LiPbBr3 (P2_1/m), Na_Li, site fraction 1/6 by r2SCAN meta-GGA => ΔE_sub 0.08 eV
ZrTiIr2Co2Zn2 (P-4m2), Ta substituting for Zr, 1 in 4 by HSE06 hybrid DFT (remark: doubtful: it includes the strain energy of another functional's geometry) => ΔE_sub 0.60 eV
In4Al2NP5 (Pm), Sn substituting for P (site 4 of 5), 1 in 10 by PET-OMat-S (machine-learned potential) => ΔE_sub 2.04 eV
V3GaC (Cmcm), Si substituting for C, 1 in 6 by r2SCAN+SOC => ΔE_sub 3.56 eV
silicon ditelluride, Al_Si in a sheet, site fraction 1/8 by DFT (PBEsol) => ΔE_sub -0.45 eV
hexagonal diamond Si (P63/mmc), Te substituting for Si, 1 in 72 by vdW-DF2 (remark: doubtful: it includes the strain energy of another functional's geometry) => ΔE_sub 2.52 eV
Bi2Ti4O11 (P-1), Se substituting for O (site 5 of 6), 1 in 22 by r2SCAN meta-GGA => ΔE_sub 5.13 eV
SrLaAs2O8 (I-4), Pb substituting for As (site 1 of 2), 1 in 4 by OFR2 (remark: doubtful: it includes the strain energy of another functional's geometry) => ΔE_sub 4.26 eV
laitakarite (Bi4Se3) (R-3m), Cl_Se (3-fold site), site fraction 1/12 by SCAN+rVV10 => ΔE_sub -0.19 eV
TiVMo2N4 (P3m1), Mn substituting for V, 1 in 4 by mBEEF (remark: doubtful: it includes the strain energy of another functional's geometry) => ΔE_sub 1.48 eV
MgO (Ibam), N substituting for O (site 1 of 3), 1 in 24 by DFT-LDA (remark: doubtful: it includes the strain energy of another functional's geometry) => ΔE_sub 5.90 eV
HfNi4Al3 (P4/mmm), Pb_Al (site 3 of 3), site fraction 1/12 by mBEEF (remark: doubtful: it includes the strain energy of another functional's geometry) => ΔE_sub 2.66 eV
delafossite silver aluminate (R-3m), Hg_Al, site fraction 1/7 by DFT (PBEsol) => ΔE_sub 8.98 eV
CaLaPd5P2 (P4/mmm), Sr substituting for La, 1 in 4 by HSE06 hybrid DFT => ΔE_sub 1.06 eV
Cu3SbS4 (Pmn2_1), Co_Cu (site 1 of 2), site fraction 1/12 by DFT (PBEsol) => ΔE_sub -0.14 eV
alpha-silicon nitride (P31c), Au_Si (site 2 of 2), site fraction 1/12 by TM (remark: doubtful: it includes the strain energy of another functional's geometry) => ΔE_sub 9.85 eV
La2Ni3MnGe4 (P-4m2), Al_Ge (site 1 of 3), site fraction 1/16 by r2SCAN meta-GGA => ΔE_sub 0.00 eV
Ba2CuO3 (Immm), Co_Cu, site fraction 1/5 by DFT (PBEsol) => ΔE_sub -0.41 eV
Au3Sn2Sb2 (C2/m), Li substituting for Au (7-fold site), 1 in 12 by PET-OMAD-S (machine-learned potential) => ΔE_sub -0.26 eV
La2GaAl5 (Amm2), Si substituting for Ga, 1 in 4 by vdW-DF3-opt2 (remark: doubtful) => ΔE_sub 0.01 eV
HfNi2Cu (I4/mmm), Sc_Hf, site fraction 1/8 by DFT (PBEsol) => ΔE_sub 0.16 eV
Ca2VO3 (Immm), Cl substituting for O (site 1 of 2), 1 in 24 by SOGGA (remark: doubtful: it includes the strain energy of another functional's geometry) => ΔE_sub 4.69 eV
L12 TaCo3 (Pm-3m), V substituting for Ta, 1 in 8 by MACE-MPA-0 (machine-learned potential) => ΔE_sub 0.46 eV
Pd12CuIn3 (P4/mmm), Hg substituting for In (site 1 of 2), 1 in 6 by r2SCAN-L (remark: doubtful: it includes the strain energy of another functional's geometry) => ΔE_sub 1.38 eV
Li2BaMg2Si2 (R-3m), Au_Li, site fraction 1/14 by r2SCAN meta-GGA => ΔE_sub -0.36 eV
ordered Sc3In0.5Ga0.5 (P4/mmm), Sn_Ga, site fraction 1/4 by r2SCAN+SOC => ΔE_sub -0.41 eV
SrRh6As4 (P-6m2), Si substituting for As (9-fold site), 1 in 12 by r2SCAN+SOC (remark: doubtful: it includes the strain energy of another functional's geometry) => ΔE_sub -1.21 eV
orthorhombic copper zinc silicon selenide, Ag_Si, site fraction 1/4 by DFT (PBEsol) => ΔE_sub 1.94 eV
CuAl5 (P4/mmm), Si_Al (site 1 of 3), site fraction 1/20 by r2SCAN meta-GGA => ΔE_sub 0.62 eV
2H-cuprous aluminate, S_O, site fraction 1/16 by WC (remark: doubtful: it includes the strain energy of another functional's geometry) => ΔE_sub 4.66 eV
Sc3FeC3 (Cmcm), Pt_Fe, site fraction 1/4 by PET-OMat-S (machine-learned potential) => ΔE_sub 0.37 eV
Ti4GaGe7 (C2), Al_Ge (site 1 of 5), site fraction 1/28 by SOGGA (remark: doubtful: it includes the strain energy of another functional's geometry) => ΔE_sub 0.21 eV